Relaxed structures from a DFT study of the recoil ejection of Cl from the surface of initially bare Mo(100), then modified (added Cl: 20.2 per nm²)

They can include metastable forms, forms that only their symmetry keeps from distorting, and reference structures, such as a clean host or a free molecule. Many lattices were held, and may come from another functional. Learned potentials proposed many of the starting structures, and made any amorphous part.

A slab (16 Cl and 56 Mo atoms, net moment 1.5 μB), relaxed in r2SCAN with the first 16 atoms held:
72
Lattice="8.8926 0 0 0 8.8926 0 0 0 29.1" pbc="T T F"
Mo 2.223 0 2
Mo 6.67 0 2
Mo 0 2.223 2
Mo 4.446 2.223 2
Mo 2.223 4.446 2
Mo 6.67 4.446 2
Mo 0 6.67 2
Mo 4.446 6.67 2
Mo 0 0 3.572
Mo 4.446 0 3.572
Mo 2.223 2.223 3.572
Mo 6.67 2.223 3.572
Mo 0 4.446 3.572
Mo 4.446 4.446 3.572
Mo 2.223 6.67 3.572
Mo 6.67 6.67 3.572
Mo 2.226 0.004 5.105
Mo 6.674 0.004 5.13
Mo 0.003 2.227 5.104
Mo 4.451 2.227 5.129
Mo 2.228 4.451 5.131
Mo 6.672 4.45 5.105
Mo 0.004 6.674 5.129
Mo 4.45 6.674 5.104
Mo 0.006 0.007 6.684
Mo 4.452 0.006 6.683
Mo 2.227 2.228 6.687
Mo 6.677 2.232 6.689
Mo 0.006 4.452 6.683
Mo 4.453 4.453 6.684
Mo 2.231 6.678 6.689
Mo 6.674 6.674 6.688
Mo 2.234 0.011 8.218
Mo 6.679 0.012 8.243
Mo 0.013 2.234 8.217
Mo 4.455 2.234 8.237
Mo 2.232 4.458 8.243
Mo 6.681 4.457 8.218
Mo 0.008 6.68 8.237
Mo 4.459 6.68 8.217
Mo 0.03 0.022 9.82
Mo 4.447 0.011 9.813
Mo 6.659 2.21 9.827
Mo 2.263 2.268 9.825
Mo 0.001 4.458 9.813
Mo 4.477 4.468 9.82
Mo 2.212 6.657 9.827
Mo 6.709 6.714 9.826
Mo 6.685 0.005 11.219
Mo 4.472 2.264 11.211
Mo 2.239 4.452 11.219
Mo 0.026 6.71 11.211
Cl 1.17 1.158 11.715
Cl 7.77 3.312 11.699
Cl 5.616 5.604 11.715
Cl 3.324 7.758 11.699
Cl 5.342 0.912 13.188
Cl 3.514 3.581 13.244
Cl 0.896 5.358 13.188
Cl 7.96 8.028 13.244
Cl 6.682 3.81 14.907
Cl 2.235 8.256 14.907
Mo 6.724 0.293 15.207
Mo 2.277 4.739 15.207
Cl 0.85 2.32 15.268
Cl 5.296 6.766 15.268
Mo 7.502 1.929 15.966
Mo 3.056 6.375 15.965
Cl 5.225 1.297 16.853
Cl 0.779 5.743 16.853
Cl 3.723 4.294 17.182
Cl 8.169 8.74 17.182
